Simulation summary

La$_{2}$Y$_{3}$LuO$_{9}$ (#156), +1.6% biaxial strain in (10$\bar{1}$0), no Poisson relaxation by HSE06 hybrid DFT → calculated minimum vertical band gap 5.579 eV, elastic strain energy 6.056 meV per atom, mean in-plane normal stress in the tension-positive convention 4.335 GPa
Na2CaHfTe4 (P2/m), +2% biaxial strain in the (010) plane, other dimensions held by HSE06 hybrid DFT → calculated minimum vertical band gap 0.895 eV, elastic strain energy 5.115 meV per atom, mean in-plane normal stress in the tension-positive convention 1.274 GPa
Al2Ga3P4As (R3m) by DFT (PBEsol) → calculated minimum vertical band gap 1.492 eV
K$_{3}$MgZn$_{2}$As$_{3}$O$_{12}$ (#5) by HSE06 hybrid DFT → calculated minimum vertical band gap 5.239 eV
HgMg$_{2}$S$_{3}$ (#156) by HSE06 hybrid DFT → calculated minimum vertical band gap 2.094 eV
Mg$_{6}$PbO$_{8}$ (#225) by LDA (VWN) → calculated minimum vertical band gap 2.316 eV
Ba$_{5}$Bi$_{4}$ (#64), under 0.5 GPa by r2SCAN meta-GGA → calculated minimum vertical band gap 0.578 eV
HfSiO4 (Cmmm), +1.2% biaxial strain in the (010) plane by vdW-DF3-opt2 → calculated minimum vertical band gap 1.895 eV